Formula, Space group, Case, Theory, Result, measured
(100)-oriented t-zirconia surface, -, film thickness 7.2 Å, PBE0@PBE, electron affinity 1.36 eV, ZrO2 (phase not stated): electron affinity = 2.4 eV
Mg6O4SeS, P-3m1, "point defect Bi_S, substitution level 1/4", DFT (PBEsol), density of states within about 0.4 eV of the Fermi level 0.087 states/eV per atom, -
(10-10)-oriented wurtzite magnesium oxide surface, -, film thickness 5.7 Å, HSE06@PBE, ionization energy 6.88 eV, MgO (Fm-3m): ionisation energy = 6.7 eV (MIES)
(100)-oriented InGaAlAs3 surface, Imm2, film thickness 8.2 Å, DFT (PBEsol), surface energy 0.66 J/m², -